According to HSE06 ΔSCF on r2SCAN+rVV10 geometries, a Si atom (bonded to 3 H and Si) of intact adsorbed Si2H6 on hydroxylated wz-ZnO(0001) (5.6 μ-OH nm⁻²) (adsorbed at an areal density of 0.92/nm²) (remark: its lab check passed, but had no case like this; the slab has an unscreened polarization field; the slab's own field lowers the top's lines by roughly 0.2 eV against the substrate's; at best metastable, as a reacted form is lower; a bond of the surface opens) has a core-level Si 2p3/2 binding energy (from the vacuum level of the adsorbate-free surface, calibrated to one measured line) of 103.32 eV.

According to a mean-field microkinetic model on r2SCAN+rVV10//rev-vdW-DF2 (worse than guessing on published processes), the thermal Rh ALD recipe on Rh(100) with Rh(HFAC)(CO)2 dosed first and H2 second (doses: 10 Pa for 2 s then 100 Pa for 10 s, with 5 s purges, hfac: hexafluoroacetylacetonate) (remark: this model missed its lab check; the model has no sink for the precursor's carbon, so any that stays limits growth; self-limited growth) has a net Rh growth per cycle (200 °C) of 0.65 atoms/nm², a net Rh growth per cycle (300 °C) of 1.5 atoms/nm² and a net Rh growth per cycle (400 °C) of 1.6 atoms/nm².

At the r²SCAN level, the recoil ejection of Cl from the surface of hydroxylated monoclinic HfO2(001), with 7.6 bridging OH per nm², then modified (added HCl: 0.9 per nm²) (primary knock-on atom Cl in the topmost position, 1 Cl–Hf bond to the slab, directed along the normal toward vacuum, 1.06 nm² cell, 0 K) (remark: not checked against measurements) shows a frozen-atom removal energy (to take neutral Cl far away with every atom frozen) of 5.66 eV.

At the r²SCAN level, an O atom (bonded to 1 In and 2 Ga; 3.61 Å from the defect) at interstitial H (charge +1; as a hydroxyl; nearest metals Ga at 2.4 Å, Ga at 2.5 Å, Ga at 2.5 Å, Ga at 2.6 Å and In at 3.2 Å) in amorphous In-Ga oxide (In:Ga = 1:1) (remark: not checked against measurements; a learned potential made the glass; without the cell's charged background, about 0.2 eV higher per unit of positive charge; with the core hole its sign may differ) shows an initial-state O 1s binding-energy shift (relative to its element's mean in the defect-free film) of 0.34 eV and an initial-state O 1s binding-energy shift (relative to the same atom without the defect) of 0.19 eV.

At the r2SCAN on HSE06 geometries level, the Sc_Mg–Ga_Mg complex in rock salt MgO (charge -1, spin 1/2, about C2v symmetry, nucleus: Mg with 6 O at 2.09 to 2.16 Å, 2.88 Å from the atom with the most spin, mean of 4 alike) shows a quadrupole coupling eQVzz/h of ²⁵Mg of 2.54 MHz and a net spin on the atom (in its Voronoi cell) of 0.024 electrons.

According to HISS, a near-interface Ge dangling bond with two Si and one Ge back-bonds at SiO2 on strain-relaxed Si0.25Ge0.75(001) (0.9 Å into the Si0.25Ge0.75 from interface 1, total charge 0, reaction: Ge-H + H2O → Ge-OH + H2) (remark: one path at one site in one model; the products have a lower arrangement; not checked against measurements) has a reverse barrier of 1.17 eV.

At the HSE06 level, W_i in zinc blende GaAs (F-43m) (charge +3, spin 3/2, about Td symmetry, nucleus: Ga with 4 As at 2.43 to 2.51 Å, 4.73 Å from the atom with the most spin, mean of 12 alike) (remark: the isotropic part lacks core polarization) shows an isotropic ⁶⁹Ga hyperfine coupling a of 2.21 MHz and an axial ⁶⁹Ga hyperfine coupling b (A∥ = a + 2b) of 0.37 MHz.

According to PBEsol ΔSCF on r2SCAN+rVV10 geometries, an N atom (bonded to 2 C and Si) of intact adsorbed SiH3(NiPr2) on unpassivated germanium (100) in the p(2×2) tilted-dimer structure (adsorbed at an areal density of 0.78/nm²) (remark: its lab check passed, but had no case like this) has a core-level N 1s binding energy (from the vacuum level of the adsorbate-free surface, calibrated to one measured line) of 403.51 eV.

At the optB88-vdW//rev-vdW-DF2 level, MoCl2 adsorbed on the Si-terminated Mo3Si(110) surface precovered with 17.7 Si atoms/nm² (supercell area of 1.35 nm²) (remark: the same calculation in rev-vdW-DF2 missed its lab check on clean surfaces; the surface itself rearranges; an adsorbed state may be short-lived; the search may have missed a lower arrangement of the layer) shows a formation energy (against Mo(s), HCl(g) and H2(g)) of -2.19 eV and a change in adsorption energy from the clean surface (positive if weaker) of -0.01 eV.

At the CCSD(T)//ωB97X-D3(BJ) level, the gas-phase dissociative ionization e⁻ + SiCl3(OiPr) → SiCl2(OiPr)⁺ + Cl + 2 e⁻ (remark: not checked against measurements) shows a thermochemical threshold energy at 0 K of 11.87 eV.

According to r2SCAN with semicore states, an O atom (bonded to 2 In and 2 Zn at 1.94 to 2.17 Å) in amorphous oxide of In and Zn in the atomic ratio 1:2 (defect-free, melt-quenched sample 3) (remark: such values missed their lab check; a learned potential made the glass) has a quadrupole coupling C_Q of ¹⁷O of -1.70 MHz.

At the r²SCAN level, Mn migration by the vacancy mechanism in IrSi (Pnma) (on Ir's site, paired with a vacancy of Ir, axes b < a < c) shows a Bader charge of Mn (in the lowest state) of 0.69 e, a magnetic moment of Mn (in the lowest state) of 3.29 μB, a relaxation volume (in the lowest state) of -3.9 Å³, a shortest Mn-Si distance (in the lowest state) of 2.46 Å and a shortest Mn-Ir distance (in the lowest state) of 2.75 Å.

At the optB88-vdW//rev-vdW-DF2 level, the reaction Ru(CO)4* → Ru(CO)3* + CO* on Ru/Si-terminated CsCl-type RuSi(110) precovered with 10.3 H per nm² (supercell area of 0.97 nm²) (remark: the same calculation in rev-vdW-DF2 missed its lab check on clean surfaces' barriers; the layer rearranges into a higher form than its reference, and a lower one may exist; only an estimate, as no saddle converged; the clean surface's value is doubtful) shows an energy of the transition state less that on the clean surface, both relative to the gas of 0.36 eV.

At the RPBE level, Σ3 (111)[1-10] symmetric tilt grain-boundary diffusion of the substitutional Mn–vacancy pair, vacancy on Ni sites, in CsCl-type NiAl (remark: not checked against measurements; a path might leave an antisite behind; a lower path may exist) shows a migration barrier (along [1-10]) of 1.89 eV, a migration barrier (along [11-2]) of 1.89 eV, a migration barrier in the easiest direction minus the bulk's of -0.51 eV and a migration barrier in the easiest direction minus the bulk's, plus the segregation energy of -0.90 eV.

At the binary-encounter-Bethe (BEB) theory on G0W0 levels//ωB97X-D3(BJ) level, gaseous HfCl4(NH3) (name: amminetetrachlorohafnium) (remark: not checked against measurements) shows an electron-impact ionization rate coefficient (Maxwellian electrons, kT = 2 eV) of 3.9e-16 m³/s, an electron-impact ionization rate coefficient (Maxwellian electrons, kT = 3 eV) of 3.9e-15 m³/s, an electron-impact ionization rate coefficient (Maxwellian electrons, kT = 5 eV) of 2.8e-14 m³/s and an electron-impact ionization rate coefficient (Maxwellian electrons, kT = 10 eV) of 1.5e-13 m³/s.

At the RPBE level, Pd diffusion along the coincidence interface of Cu(111) with β-Si3N4(0001) (matched at 9:1 surface cells, rotated by 0°, Si3N4 strained by -0.3% and -0.3%) (remark: the same calculation in r2SCAN missed its lab check; an idealized interface; may depend on the cell's width) shows a migration barrier of the Pd interstitial or interstitialcy (along [-101]) of 1.76 eV and a migration barrier of the Pd interstitial or interstitialcy (along [1-21]) of 1.76 eV.

At the PBEsol + harmonic transition-state theory on rescaled r2SCAN geometries and vibrations level, S interstitial migration in TiAl3 intermetallic (I4/mmm) (along [001], the slowest diffusion direction) (remark: not checked against measurements; one saddle of the network is mostly a move of host atoms, with an assumed prefactor; most of the impurity would be trapped at vacancies, so a measured diffusivity would be lower) shows a log10 of the diffusivity in m²/s (100 °C) of -20.6, a log10 of the diffusivity in m²/s (400 °C) of -13.4, a log10 of the diffusivity in m²/s (800 °C) of -10.2, an activation energy of diffusion (Arrhenius slope at 400 °C) of 1.19 eV and a log10 of the diffusion prefactor D0 in m²/s (400 °C) of -4.5.

At the BEEF-vdW on rev-vdW-DF2 geometries level, an ordered monolayer of the thiol C18H38S (R-SH → RS* + ½ H2, R = octadecyl) on bare Al(111) (4.84 molecules per nm², 1 per cell) (remark: this kind of calculation missed its lab check; such changes were mostly too negative; a thicker slab binds a little more weakly) shows a change in work function on coating of -0.76 eV.

At the DD-PBE0 on r2SCAN geometries level, an additional yttrium atom in an amorphous SiOCN matrix containing 11% hydrogen (Fermi energy at midgap) (remark: not checked against measurements; the glass is a bond-switching model) shows a most stable charge state of 1 e.

At the PBEsol level, the fcc Cu(111) / 28.6 O atoms per nm² / fcc Cu(111) junction (listed from the bottom up, close-packed rows parallel, the two leads twinned) (remark: the same calculation in r2SCAN missed its lab check; an idealized interface; the parted faces rebuild; a lower structure may exist) shows a work of separation (at the weakest cut) of 1.03 J/m².

According to r2SCAN molecular dynamics, one impact of a neutral 15 eV Ar atom on β-phase Si3N4(0001), clean and reconstructed (normal incidence, aimed 0.1 Å from the highest Si atom, along a line passing 0.10 Å from Si 0.6 Å below the top and 1.66 Å from N at the top, slab at 0 K, depths measured down from the host's highest atom, negative above it) (remark: one trajectory, not a mean) has a gain in potential energy (at 68 fs) of 8.65 eV, a gain in potential energy (at 87.8 fs) of 7.58 eV, a gain in potential energy (at 106.7 fs) of 4.59 eV, a gain in potential energy (at 125.1 fs) of 4.50 eV and a gain in potential energy (at 167.2 fs) of 4.49 eV.

According to r2SCAN+rVV10, one adsorbed Pt atom on the bare (110) surface of RuO2 (remark: this method missed its lab check on metal adatoms; the slab's magnetism may be an artefact) has an adsorption energy from the free atom (negative if bound) of -3.470 eV.

At the r2SCAN+rVV10 level, (1,3-cyclohexadiene)(methylcyclopentadienyl)iridium adsorbed on bare Ir(111) (coverage 0.98 per nm², intact) (remark: partly dissociated, with a bond stretched by over 18%) shows a net Bader charge on the adsorbate of 0.10 e and a work function change on adsorption of -1.74 eV.

At the optB88-vdW//rev-vdW-DF2 level, the reaction Ru(EtCp)2* → Ru(cyclo[C(CH2CH3)CCHCHCH])(EtCp)* + H* on Ru(10-15) precovered with 5.9 CO per nm² (supercell area of 1.69 nm²) (remark: the same calculation in rev-vdW-DF2 missed its lab check on clean surfaces' barriers; an adsorbate's ring lies on the surface, and has nearly left its metal; the barrier may be too low, as DFT didn't follow the whole path) shows an activation barrier from the adsorbed reactant of 0.17 eV.